{"compound": "cubic lead hafnium oxide", "space_group": "Pm-3m", "system": "Pmmm initial structure", "method": "DFT-r2SCAN", "remark": "doubtful: it includes the strain energy of another functional's geometry", "relative energy vs. the Pm-3m polymorph [meV atom⁻¹]": 0.02}
{"compound": "orthorhombic caesium lead chloride", "space_group": "Pnma", "method": "DFT-r2SCAN", "remark": "doubtful: it includes the strain energy of another functional's geometry", "relative energy vs. the Pm-3m polymorph [meV atom⁻¹]": 0.21}
{"compound": "tetragonal lead(II) zirconate", "space_group": "P4mm", "method": "DFT-r2SCAN", "remark": "doubtful: it includes the strain energy of another functional's geometry", "relative energy vs. the Pm-3m polymorph [meV atom⁻¹]": -48.72}
{"compound": "rhombohedral barium metatitanate", "method": "DFT-PBEsol", "remark": "doubtful: it includes the strain energy of another functional's geometry", "relative energy vs. the Pm-3m polymorph [meV atom⁻¹]": -1.65}
{"compound": "hexagonal elemental bismuth", "space_group": "P6_3/mmc", "method": "DFT (LDA)", "remark": "doubtful", "relative energy vs. the Pm-3m polymorph [meV atom⁻¹]": 69.38}
{"compound": "orthorhombic perovskite potassium metaniobate", "method": "DFT-PBEsol", "relative energy vs. the Pm-3m polymorph [meV atom⁻¹]": -5.60}
{"compound": "bcc Sn", "space_group": "Im-3m", "method": "DFT-r2SCAN", "remark": "doubtful: it includes the strain energy of another functional's geometry", "relative energy vs. the Pm-3m polymorph [meV atom⁻¹]": 112.8}
{"compound": "ilmenite sodium metaniobate", "method": "DFT-PBE", "remark": "doubtful: it includes the strain energy of another functional's geometry", "relative energy vs. the Pm-3m polymorph [meV atom⁻¹]": -38.43}
{"compound": "Sb", "space_group": "P63/mmc", "method": "SevenNet-0 (machine-learned potential)", "relative energy vs. the Pm-3m polymorph [meV atom⁻¹]": 238.5}
{"compound": "bcc Si", "space_group": "Im-3m", "method": "SCC-DFTB (tight binding)", "relative energy vs. the Pm-3m polymorph [meV atom⁻¹]": 416.9}
{"compound": "orthorhombic strontium zirconium trioxide", "space_group": "Pnma", "method": "PW91", "remark": "doubtful: it includes the strain energy of another functional's geometry", "relative energy vs. the Pm-3m polymorph [meV atom⁻¹]": -42.70}
{"compound": "tetragonal strontium tin oxide", "method": "r2SCAN+D3(BJ)", "remark": "doubtful: it includes the strain energy of another functional's geometry", "relative energy vs. the Pm-3m polymorph [meV atom⁻¹]": -29.26}
{"compound": "tetragonal perovskite lead(II) titanate", "method": "DFT (LDA)", "remark": "doubtful: it includes the strain energy of another functional's geometry", "relative energy vs. the Pm-3m polymorph [meV atom⁻¹]": 5.63}
{"compound": "orthorhombic calcium metastannate", "space_group": "Amm2", "method": "PBE+D3(BJ)", "remark": "doubtful: it includes the strain energy of another functional's geometry", "relative energy vs. the Pm-3m polymorph [meV atom⁻¹]": -16.59}
{"compound": "YAlO3", "space_group": "R-3c", "method": "DFT-PBE", "remark": "doubtful: it includes the strain energy of another functional's geometry", "relative energy vs. the Pm-3m polymorph [meV atom⁻¹]": -103.7}
{"compound": "perovskite barium metastannate", "system": "R3m before relaxation", "method": "DFT (LDA)", "remark": "doubtful: it includes the strain energy of another functional's geometry", "relative energy vs. the Pm-3m polymorph [meV atom⁻¹]": 0.01}